Calculated properties

| Compound | System | Method | Remark | Result |
|---|---|---|---|---|
| 6-cation-layer rutile (P42/mnm) TiO$_2$(110) slab in vacuum | 2×1 surface cell, unpassivated surfaces, 2 Sc_Ti and 1 V_O per 38 Å² supercell, dopants in the first (outermost) cation layer | PBEsol on r2SCAN+rVV10 geometries | not checked against measurements | solution energy (taking up bixbyite Sc2O3 and giving off rutile TiO2) 0.728 eV per Sc; doping-induced change in the vacuum level difference (dopant-side surface minus opposite surface) -0.63 eV |
| (100)-oriented freestanding β-Ga$_2$O$_3$ (C2/m) film 6 cation layers thick | 1 Sc on Ga sites per 35 Å² surface cell, in the first cation layer, 2×1 supercell, bare, hkl referred to 12.2 × 3.0 × 5.8 Å | r2SCAN+rVV10 | not checked against measurements | solution energy (taking up bixbyite Sc2O3 and giving off β-Ga2O3) 0.104 eV per Sc; doping-induced change in the vacuum level difference (dopant-side surface minus opposite surface) -0.31 eV |
| slab model of the monoclinic Hf$_{0.5}$Zr$_{0.5}$O$_2$ (001) surface (P21/c, free-standing, 6 cation layers) | 2×1 cell with Hf and Zr in alternating planes, unpassivated surfaces, 2 Sc replacing Hf and 1 O vacancy per 53-Å² cell, dopants in cation layer 2 counted from the side with the lower vacuum level before doping | PBEsol on r2SCAN+rVV10 geometries | not checked against measurements | E$_{sol}$(Sc), bixbyite Sc$_2$O$_3$ consumed, monoclinic HfO$_2$ released 0.442 eV per Sc; ΔE$_{vac}$(doped) − ΔE$_{vac}$(undoped), both taken as the originally higher-E$_{vac}$ face minus the originally lower one -0.39 eV |